tetragonal KIn2Br3 (No. 139) | r2SCAN+rVV10 | electron effective mass in the ab plane: 0.27 m0 | electron effective mass me* along the c direction: 0.77 m0
orthorhombic CeYS3 (No. 62) | r2SCAN meta-GGA | effective electron mass in the b direction: 0.55 m0 | electron effective mass along [100]: 0.78 m0 | electron effective mass me* along the c direction: 0.84 m0
tetragonal BaNbO2N (No. 99) | r2SCAN meta-GGA | electron effective mass in the ab plane: 0.40 m0 | electron effective mass me* along the c direction: 9.4 m0
triclinic C18H20O4 (No. 2) | r2SCAN+rVV10 | electron m* at 7° relative to the a axis: 1.2 m0 | me* at 16° from b: 1.8 m0 | electron mass 9° off the ab-plane normal: 2.9 m0
monoclinic ordered Rb0.5Na3.5CoO3 (No. 12) | r2SCAN meta-GGA | electron mass 25° off the ab-plane normal: 0.78 m0 | effective electron mass in the b direction: 0.91 m0 | electron m* at 25° relative to the a axis: 1.0 m0
monoclinic C4H16As2N2O8 (No. 14) | r2SCAN+rVV10 | electron m* at 16° relative to the a axis: 0.67 m0 | effective electron mass in the b direction: 0.70 m0 | electron mass 16° off the ab-plane normal: 0.95 m0
Na3MnH8 (I-42m) | r2SCAN meta-GGA | electron effective mass in the ab plane: 1.2 m0 | electron effective mass me* along the c direction: 1.1 m0
monoclinic GaCl (gallium(I) chloride) (No. 12) | r2SCAN+rVV10 | electron m* at 12° relative to the a axis: 0.37 m0 | effective electron mass in the b direction: 0.52 m0 | electron mass 12° off the ab-plane normal: 1.0 m0
RbMgScO3 (Cmcm) | r2SCAN meta-GGA | electron effective mass me* along the c direction: 0.89 m0 | electron effective mass along [100]: 0.91 m0 | effective electron mass in the b direction: 1.6 m0
C10H14B2Cl4N2O4Pt (P-1) | r2SCAN+rVV10 | electron effective mass at 9° from [1−10]: 2.3 m0 | electron mass 10° off the ab-plane normal: 4.2 m0 | electron effective mass at 10° from [110]: 15 m0
monoclinic Na2PmPuTe4 (No. 10) | r2SCAN+rVV10 | electron m* at 5° relative to the a axis: 4.6 m0 | effective electron mass in the b direction: 16 m0 | electron mass 5° off the ab-plane normal: 38 m0
rhombohedral Sr2Zr7O16 (No. 148) | r2SCAN meta-GGA | electron effective mass in the ab plane: 7.0 m0 | electron effective mass me* along the c direction: 1.8 m0
monoclinic SrWN3 (No. 12) | r2SCAN meta-GGA | electron m* at 10° relative to the a axis: 0.86 m0 | effective electron mass in the b direction: 1.1 m0 | electron mass 10° off the ab-plane normal: 3.1 m0
monoclinic W6PCl17 (No. 5) | r2SCAN+U+rVV10 | electron mass 4° off the ab-plane normal: 26 m0 | electron m* at 4° relative to the a axis: 44 m0
KCdAuS2 (P2/c) | r2SCAN+rVV10 | effective electron mass in the b direction: 0.40 m0 | effective electron mass at 9° to the a* axis: 0.43 m0 | me* (9° from [001]): 0.55 m0
rhombohedral CsSr2AtO6 (No. 146) | r2SCAN meta-GGA | electron effective mass in the ab plane: 1.1 m0 | electron effective mass me* along the c direction: 1.2 m0